DFT results

W2BC2 (space group Imm2) by revTPSS (remark: doubtful: it includes the strain energy of another functional's geometry) -> energy of mixing from W2B3 and W2C3 in the Imm2 structure 38.48 meV/atom